r²SCAN run on NaZrMnH6 (P63mc) finished: heat of formation = -0.3 eV/atom